Calculated properties

When a Ga atom (neighbours O at 1.93, 1.94, 1.99 and 2.11 Å; H at 1.55 Å; nearest metal Ga at 2.83 Å; 1.55 Å from the defect) at interstitial H (charge -1; as H on metal; nearest metals Ga at 1.5 Å, Zn at 2.1 Å, Ga at 2.7 Å, Zn at 2.9 Å and Ga at 3.1 Å) in a-GaZnO (Ga:Zn = 1:1) is calculated with r²SCAN (remark: such values missed their lab check; a learned potential made the glass; usually not the lowest form at this charge), the quadrupole coupling C_Q of ⁷¹Ga is -35.6 MHz and the field-gradient asymmetry η is 0.27.
We ran HSE06 on r2SCAN geometries on a Ga atom (bonded to 4 O at 1.82 to 1.96 Å) in a-GaZnO (Ga:Zn = 5:1) (quenched, defect-free, sample ID 4) (remark: such values missed their lab check; a learned potential made the glass) and found that its quadrupole coupling C_Q of ⁷¹Ga is 26.2 MHz.
We ran LAK on r2SCAN geometries on a Ga atom (bonded to 4 O; 3.31 Å from the defect) at an O vacancy (charge 0; the missing O was bonded to 2 Ga and 1 Zn; nearest metals Ga at 1.4 Å, Ga at 1.6 Å, Zn at 2.4 Å, Ga at 3.1 Å and Ga at 3.3 Å) in a-GaZnO (Ga:Zn = 2:1) (remark: such values missed their lab check; a learned potential made the glass) and found that its quadrupole coupling C_Q of ⁷¹Ga is -15.8 MHz.
When a Ga atom (bonded to 4 O at 1.85 to 1.88 Å) (the lower in coupling of 2 such) in a-InGaO (In:Ga = 1:2) (quenched, defect-free, sample ID 3) is calculated with HSE06 on r2SCAN geometries (remark: such values missed their lab check; a learned potential made the glass), the quadrupole coupling C_Q of ⁷¹Ga is -23.3 MHz.
We ran LAK on r2SCAN geometries on a Ga atom (bonded to 4 O; 3.59 Å from the defect) at interstitial H (charge -1; as a hydroxyl; nearest metals In at 2.7 Å, Zn at 2.7 Å, Zn at 2.7 Å, Ga at 2.9 Å and Zn at 3.0 Å) in amorphous indium gallium zinc oxide with an atomic ratio of In:Ga:Zn = 2:1:2 (remark: such values missed their lab check; a learned potential made the glass; metals trap two of the electrons, and in HSE06 such forms are almost never as stable as charge +1; includes a lasting rearrangement of the glass) and found that its quadrupole coupling C_Q of ⁷¹Ga is 9.7 MHz.
When a Ga atom (bonded to 5 O; 3.68 Å from the defect) at an O vacancy with one H 2.1 Å away (charge -1; as H on metal; the missing O was bonded to 3 Ga; the metals nearest to the vacant site are Ga at 1.4 Å, Ga at 1.6 Å, Ga at 2.2 Å, Ga at 3.2 Å and Ga at 3.6 Å) in amorphous Ga2O3 is calculated with HSE06 on r2SCAN geometries (remark: such values missed their lab check; a learned potential made the glass; metals trap two of the electrons), the quadrupole coupling C_Q of ⁷¹Ga is 11.7 MHz.
We ran HSE06 on r2SCAN geometries on a Ga atom (bonded to 4 O; 3.84 Å from the defect) at an O vacancy holding one H (charge -1; as H on metal; the missing O was bonded to 4 Zn; nearest metals Zn at 1.8 Å, Zn at 1.9 Å, Zn at 2.1 Å, Zn at 2.1 Å and Ga at 3.5 Å) in amorphous indium gallium zinc oxide with an atomic ratio of In:Ga:Zn = 5:1:6 (remark: such values missed their lab check; a learned potential made the glass; it may ionize in a larger cell; metals trap two of the electrons, and in HSE06 such forms are almost never as stable as charge +1) and found that its quadrupole coupling C_Q of ⁷¹Ga is 7.8 MHz.
We ran HSE06 on r2SCAN geometries on a Ga atom (bonded to 4 O; 3.89 Å from the defect) at interstitial H (charge -1; as H on metal; nearest metals In at 1.8 Å, In at 2.0 Å, Ga at 2.4 Å, Ga at 3.3 Å and Ga at 3.6 Å) in a-InGaO (In:Ga = 2:1) (remark: such values missed their lab check; a learned potential made the glass; usually not the lowest form at this charge) and found that its quadrupole coupling C_Q of ⁷¹Ga is 13.6 MHz.
We ran LAK on r2SCAN geometries on a Ga atom (bonded to 4 O; 3.62 Å from the defect) at interstitial H (charge +1; as a hydroxyl; nearest metals Zn at 2.4 Å, Ga at 2.4 Å, Zn at 2.5 Å, Zn at 2.7 Å and Ga at 2.9 Å) in a-GaZnO (Ga:Zn = 1:2) (remark: such values missed their lab check; a learned potential made the glass; the sign means little, as η is near 1) and found that its quadrupole coupling C_Q of ⁷¹Ga is 12.2 MHz.
We ran r²SCAN on a Ga atom (bonded to 4 O; 3.14 Å from the defect) at interstitial H (charge -1; as H on metal; nearest metals Ga at 1.6 Å, Zn at 1.8 Å, In at 2.5 Å, Zn at 2.7 Å and Ga at 3.1 Å) in amorphous indium gallium zinc oxide with an atomic ratio of In:Ga:Zn = 4:1:1 (remark: such values missed their lab check; a learned potential made the glass; usually not the lowest form at this charge; includes a lasting rearrangement of the glass; the sign means little, as η is near 1) and found that its quadrupole coupling C_Q of ⁷¹Ga is -12.0 MHz and its field-gradient asymmetry η is 0.98.
When a Ga atom (bonded to 4 O; 2.39 Å from the defect) at interstitial H (charge +1; as a hydroxyl; nearest metals Ga at 2.4 Å, Ga at 2.6 Å, Ga at 2.9 Å, Ga at 2.9 Å and In at 3.1 Å) in a-InGaO (In:Ga = 1:5) is calculated with HSE06 on r2SCAN geometries (remark: such values missed their lab check; a learned potential made the glass; includes a lasting rearrangement of the glass), the quadrupole coupling C_Q of ⁷¹Ga is -16.4 MHz.
When a Ga atom (with a share of the trapped electrons; neighbours O at 1.90, 1.92 and 1.96 Å; nearest metal Zn at 2.43 Å; 3.41 Å from the defect) at interstitial H (charge -1; as a hydroxyl; nearest metals Ga at 2.5 Å, Zn at 2.5 Å, In at 3.0 Å, In at 3.0 Å and Ga at 3.0 Å) in amorphous In-Ga-Zn oxide (In:Ga:Zn = 1:3:6) is calculated with HSE06 on r2SCAN geometries (remark: such values missed their lab check; a learned potential made the glass; it may ionize in a larger cell; metals trap two of the electrons, and in HSE06 such forms are almost never as stable as charge +1; the sign means little, as η is near 1), the quadrupole coupling C_Q of ⁷¹Ga is 18.7 MHz and the field-gradient asymmetry η is 0.96.
When a Ga atom (bonded to 5 O; to 6 O without the defect; 2.35 Å from the defect) at an O vacancy holding one H (charge +1; as H on metal; the missing O was bonded to 3 Ga; nearest metals Ga at 1.7 Å, Ga at 1.9 Å, Ga at 2.4 Å, Ga at 3.6 Å and Ga at 3.8 Å) in amorphous indium gallium zinc oxide with an atomic ratio of In:Ga:Zn = 1:4:1 is calculated with r²SCAN (remark: such values missed their lab check; a learned potential made the glass), the quadrupole coupling C_Q of ⁷¹Ga is 14.3 MHz and the field-gradient asymmetry η is 0.39.
We ran HSE06 on r2SCAN geometries on a Ga atom (bonded to 4 O; 3.14 Å from the defect) at interstitial H (charge -1; as H on metal; nearest metals Zn at 1.7 Å, In at 1.8 Å, Zn at 2.8 Å, Ga at 3.1 Å and In at 3.2 Å) in amorphous indium gallium zinc oxide with an atomic ratio of In:Ga:Zn = 3:1:1 (remark: such values missed their lab check; a learned potential made the glass; usually not the lowest form at this charge) and found that its quadrupole coupling C_Q of ⁷¹Ga is 15.6 MHz.
When a Ga atom (bonded to 4 O and 1 H; to 4 O without the defect; 1.71 Å from the defect) at an O vacancy holding one H (charge +1; as H on metal; the missing O was bonded to 3 Ga; nearest metals Ga at 1.7 Å, Ga at 2.0 Å, Ga at 2.3 Å, Ga at 3.3 Å and In at 3.5 Å) in a-InGaO (In:Ga = 1:1) is calculated with r²SCAN (remark: such values missed their lab check; a learned potential made the glass), the quadrupole coupling C_Q of ⁷¹Ga is -21.1 MHz and the field-gradient asymmetry η is 0.79.
When a Ga atom (neighbours O at 1.83, 1.86 and 1.96 Å; H at 1.56 Å; nearest metal Ga at 2.90 Å; 1.56 Å from the defect) at an O vacancy holding two H (charge +2; as one H on metal and a hydroxyl; the missing O was bonded to 2 Ga and 2 Zn; nearest metals Zn at 1.5 Å, Ga at 1.9 Å, Zn at 2.2 Å, Ga at 2.3 Å and Ga at 3.3 Å) in amorphous indium gallium zinc oxide with an atomic ratio of In:Ga:Zn = 1:3:2 is calculated with LAK on r2SCAN geometries (remark: such values missed their lab check; a learned potential made the glass), the quadrupole coupling C_Q of ⁷¹Ga is 26.9 MHz and the field-gradient asymmetry η is 0.40.